Calculated properties

According to r2SCAN meta-GGA, the (10-13) surface of Mg2Ni3Zn (P63/mmc) (no spin) has a surface formation energy of 1.61 J m⁻². According to r2SCAN+rVV10, a (110) slab of AgHg₂BS₄ (Pmn2₁, no. 31) has an IP of 5.67 eV.